Simulation summary

Task: estimate the r2SCAN+U result for La2NiO6V (space group P2_1/c).
Answer: calculated band gap Eg 1.05 eV